r2SCAN meta-GGA gives an O_i center in monoclinic Pd16B3 (space group C2/c) a binding energy of a single interstitial O atom of -0.84 eV, a volume occupied by a single inserted O atom of 13.5 Å^3 and a change in total magnetization of the cell upon insertion of one O atom of 0.00 Bohr magnetons.
r2SCAN meta-GGA gives an O_i center in hexagonal NiCu15 (space group P-6m2) a binding energy of a single interstitial O atom of 0.31 eV, a volume occupied by a single inserted O atom of 11.0 Å^3 and a change in total magnetization of the cell upon insertion of one O atom of 0.00 Bohr magnetons.